{"formula": "Sc2MnSi3", "sg": "P63/mmc", "xc": "r2SCAN meta-GGA", "average manganese spin moment with its induced spin polarisation included [Bohr magnetons]": 3.3}
{"formula": "CoRhSi", "sg": "P4/nmm", "xc": "r2SCAN meta-GGA", "remark": "With all its spins parallel, the crystal lies 4.2 meV per spin above this order in r2SCAN, which is far more than in the model. So its spins don't follow the model, and none of these values can be relied on", "average cobalt spin moment with its induced spin polarisation included [Bohr magnetons]": 1.63}
{"formula": "post-perovskite CaRhO3", "xc": "r2SCAN meta-GGA", "average rhodium spin moment with its induced spin polarisation included [Bohr magnetons]": 1}
{"formula": "Rb3Mn2I2Br5", "sg": "I4/mmm", "xc": "r2SCAN+U+rVV10", "average manganese spin moment with its induced spin polarisation included [Bohr magnetons]": 5}
{"formula": "FeRhNbO6", "sg": "P42nm", "xc": "r2SCAN+U", "average iron spin moment with its induced spin polarisation included [Bohr magnetons]": 4}
{"formula": "Sc4CoNi2Pt", "sg": "R-3m", "xc": "r2SCAN meta-GGA", "remark": "With all its spins parallel, the crystal lies 95 meV per spin above this order in r2SCAN, which is far more than in the model. So its spins don't follow the model, and none of these values can be relied on", "average cobalt spin moment with its induced spin polarisation included [Bohr magnetons]": 1.21}
{"formula": "ZnMnGeO4", "sg": "Pnma", "xc": "r2SCAN+U", "average manganese spin moment with its induced spin polarisation included [Bohr magnetons]": 5}
{"formula": "TlCu6O8Cl", "sg": "Fm-3m", "xc": "r2SCAN meta-GGA", "average copper spin moment with its induced spin polarisation included [Bohr magnetons]": 0.58}
{"formula": "Ra2Fe(HP2O7)(P2O7)", "sg": "P1", "xc": "r2SCAN+U", "average iron spin moment with its induced spin polarisation included [Bohr magnetons]": 5}
{"formula": "Hf2VAuN", "sg": "P4/mmm", "xc": "r2SCAN meta-GGA", "average vanadium spin moment with its induced spin polarisation included [Bohr magnetons]": 2.13}
{"formula": "MnN2S2", "sg": "P-1", "xc": "r2SCAN+rVV10", "average manganese spin moment with its induced spin polarisation included [Bohr magnetons]": 3}
{"formula": "RhPd2Pt2", "sg": "C2/m", "xc": "r2SCAN meta-GGA", "average rhodium spin moment with its induced spin polarisation included [Bohr magnetons]": 1.13, "average palladium spin moment with its induced spin polarisation included [Bohr magnetons]": 0.36, "average platinum spin moment with its induced spin polarisation included [Bohr magnetons]": 0.43}